Computed values

Calculations on Cu$_3$TaSe$_3$S [R3m] with PBE yield a mean high-frequency relative permittivity of 6.646 and a directionally averaged long-wavelength refractive index of 2.578. With PET-OMat-S (machine-learned potential), we obtain for a Ga$_5$PAs$_2$Sb$_2$(11$\bar{2}$0) slab [R3m] (d$_{slab}$ = 4.1 Å) a surface energy of 0.38 J/m2. With revPBE+D3(BJ), we obtain for the (110) surface of Rb2ClI [P4/mmm] (14.6 Å film) a VBM depth below vacuum of 4.66 eV. With PBE+D3(BJ), we obtain for a freestanding sheet of MoReS$_4$ [Cm] (2 layers thick) a work function φ of 4.39 eV. With rVV10, we obtain for a freestanding sheet of Ge$_2$SSe [Pmc2$_1$] (3 layers thick) an average nearest-neighbor distance of 2.514 Å, a thickness t measured between outermost atomic centres of 13.64 Å and an average interlayer distance d of 5.504 Å. Calculations on a (111) film of Rh (about 11 Å thick, with Pt for the outermost Rh) with PBEsol yield a calculated band gap of 0.00 eV. With PBEsol, we obtain for Li$_2$TaNbO$_6$ [R3] a volume per atom of 10.5 A^3/atom. With PBEsol, we obtain for SnSi [Pmma] a cell parameter a of 4.243 Å, a b-axis lattice constant of 4.162 Å, a lattice parameter c of 12.03 Å, a theoretical density of 4.589 g cm⁻³, an average nearest-neighbor distance of 2.545 Å and a d$_{min}$ (non-H atoms only) of 2.426 Å.